Simulation summary

tetragonal SrTiO3 in I4/mcm, Au on Ti's site, charge -3, atom: Sr with 10 O at 2.54 to 3.13 Å and 1 Au at 2.89 Å, 2.9 Å from the defect / r²SCAN ΔSCF (remark: such values missed their lab check, which had only other elements) / EB(Sr 3d) − EB(Sr 3d, perfect crystal) -0.38 eV / initial-state component of the strontium 3d XPS chemical shift, referenced to the defect-free host -0.19 eV / final-state relaxation contribution to the Sr 3d BE shift from the perfect-lattice value -0.19 eV